First-principles data

We ran vdW-DF3-opt1 on InLaF₆ (Fm3̄m) and found that its calculated band gap is 5.97 eV. When palmierite-type V₂Ba₃O₈ (uniaxially strained by -0.75% along [11̄00]) is calculated with r²SCAN+D3(BJ)-ATM+SOC, the E(ε) − E(0) is 0.237 meV/atom and the σ (uniaxial, tension positive) is -0.643 GPa. We ran hybrid DFT (HSE06) on NaAg2AlF6 (R-3) and found that its calculated min. direct gap is 4.636 eV. When Fe3Ga (Immm) (-1% uniaxial strain along [010]) is calculated with hybrid DFT (HSE06), the total magnetic moment per atom is 2.18 μB per atom.